Calculated properties

## Cs₂Au₂Cl₅ (space group P1̄)
rev-vdW-DF2 results
theoretical density: 4.77 g/cm^3
energy relative to competing phases: 79 meV per atom
Fermi-level density of states: 0.05 per eV per atom

## bismuth chloride (space group P6₃/m)
r2SCAN+rVV10 results
E_f: -1.2 eV/atom
measured: BiCl3 (phase not stated): formation enthalpy = -379.1 kJ/mol (298 K)

## NiSiSe (space group Pca21)
DFT-r2SCAN results
theoretical density: 5.97 g/cm^3
energy relative to competing phases: 202 meV per atom
cohesive energy: 4.27 eV/atom

## ordered Ba₀.₇₅Ca₀.₂₅F₂ (space group Pm3̄m)
DFT-r2SCAN results
remark: without LO-TO splitting
highest phonon wavenumber at q = 0 (without LO–TO splitting): 343 cm^-1

## Sr₂ZrSi₃O₁₀ (space group P1̄)
DFT-r2SCAN results
static k value: 13

## Hf₃AlC₂ MAX phase (space group P6₃/mmc)
DFT-r2SCAN results
cell volume per atom: 15 Å³ per atom

## NaMgCoH₆ (space group P3m1)
DFT-r2SCAN results
magnetization M: 0.0 μ_B/atom

## Ca₂PdTiO₆ (space group P2₁/m), gap: HSE06, wavelength: 589, thickness: 500
DFT-r2SCAN results
calculated Kane energy EP of the lowest direct interband transition: 0.00 eV